First-principles data

| crystal | space group | system | theory | result |
|---|---|---|---|---|
| ordered Sn₀.₅Si₀.₅O₂ | Cmmm, orthorhombic | - | DFT-LDA | theoretical band gap 1.96 eV |
| Al1 C1 Nb1 Ti1 | P3̄m1, trigonal | +2.4% uniaxial deformation along [0001] | GGA-PBE | density of states within about 0.2 eV of the Fermi level 0.308 states/eV per atom; energy relative to the unstrained cell 6.077 meV/atom; uniaxial stress, positive in tension 5.732 GPa |
| As2 O2 W1 Zr1 | Cm, monoclinic | - | GGA-PBE | density 6.247 g/cm³; mean distance to the nearest neighbour 2.145 Å; lattice constant a 17.99 Å; lattice constant b 3.764 Å; lattice constant c 7.514 Å; β of the conventional cell 107.3 ° |
| Co3 Cu2 | P3̄m1, trigonal | - | MACE-MPA-0 (machine-learned potential) | volume 11.3 Å³ per atom |